First-principles data

hybrid DFT (HSE06) run on monoclinic zirconia (space group P21/c, no. 14), Y_Zr–C_O pair, most favourable atomic arrangement for each defect charge (remark: the supercell may bias an open shell's anisotropy; not checked against measurements) finished: (+3/+2) charge transition level above the VBM at -1.5% hydrostatic volume change = 2.831 eV, (+3/+2) charge transition level above the VBM at -2% biaxial strain in the (001) plane = 3.264 eV, (+3/+2) charge transition level above the VBM at +2% biaxial strain in the (001) plane = 2.931 eV, (+3/+2) charge transition level above the VBM at -1% strain under uniaxial stress along [100] = 2.970 eV, (+3/+2) charge transition level above the VBM at +1% strain under uniaxial stress along [100] = 3.077 eV
hybrid DFT (HSE06) run on monoclinic hafnium oxide, Y_Hf–Ti_Hf pair, most favourable atomic arrangement for each defect charge (remark: the pair may not be bound; the supercell may bias an open shell's anisotropy; its two charges lie on unlike sites or axes; not checked against measurements) finished: (-2/-3) charge transition level above the VBM at -1.5% hydrostatic volume change = 5.640 eV, (-2/-3) charge transition level above the VBM at +1.5% hydrostatic volume change = 5.425 eV, (-2/-3) charge transition level above the VBM at -2% biaxial strain in the (001) plane = 5.799 eV, (-2/-3) charge transition level above the VBM at +2% biaxial strain in the (001) plane = 5.266 eV, (-2/-3) charge transition level above the VBM at -1% strain under uniaxial stress along [100] = 5.612 eV, (-2/-3) charge transition level above the VBM at +1% strain under uniaxial stress along [100] = 5.440 eV
hybrid DFT (HSE06) run on hexagonal gallium nitride, P_N–Fe_Ga pair, most favourable atomic arrangement for each defect charge (remark: not checked against measurements) finished: (0/-1) charge transition level above the VBM at -1.5% hydrostatic volume change = 2.637 eV, (0/-1) charge transition level above the VBM at +1.5% hydrostatic volume change = 2.586 eV, (0/-1) charge transition level above the VBM at -2% biaxial strain in the (001) plane = 2.586 eV, (0/-1) charge transition level above the VBM at +2% biaxial strain in the (001) plane = 2.473 eV, thermodynamic transition level (0/-1) relative to the valence band maximum, uniaxial stress along [100] giving -1% strain, energetically preferred orientation = 2.567 eV, thermodynamic transition level (0/-1) relative to the valence band maximum, uniaxial stress along [100] giving +1% strain, energetically preferred orientation = 2.570 eV